Q: What does LDA give for Sr2RhGaN [P4/mmm]?
A: The near-Fermi-level density of states (DOS, window half-width ≈ 0.2 eV) is 0.555 states/eV per atom.